Computed values

At the HSE06 level, rutile WO2 (P42/mnm) shows a computed E_gap of 0.00 eV.
At the LDA level, ScAl5N6 (P3m1) (under biaxial strain of +3% in the (0001) plane) shows a computed E_gap of 2.87 eV.